Crystal & Space group & Theory & Lattice constant a [Å] & Lattice constant c [Å] & Density [g/cm³] & Mean distance to the nearest neighbour [Å] \\
\hline
Al3P2As & I-4m2 & PBEsol & 3.920 & 16.60 & 2.836 & 2.389 \\